First-principles data

antipolar Pbca phase of ZrO2 with Al and Nb substituted on 12.5% and 12.5% of the cation sites, respectively, stress-free, Zr24Al4Nb4O64 SQS supercell, one configuration; r2SCAN (remark: not checked against measurements); relative energy with respect to the ferroelectric Pca2_1 phase: 41.6 meV per formula unit